| Formula | System | Functional | Remark | ¹⁷O quadrupolar coupling constant C_Q [MHz] |
|---|---|---|---|---|
| amorphous-phase Ga2O3 | O atom (bonded to 3 Ga; 3.48 Å from the defect) at an O vacancy (charge +2; the missing O was bonded to 4 Ga; nearest metals Ga at 2.0 Å, Ga at 2.1 Å, Ga at 2.5 Å, Ga at 2.7 Å and Ga at 3.1 Å) | LAK on r²SCAN geometries | such values missed their lab check; a learned potential made the glass | 6.00 |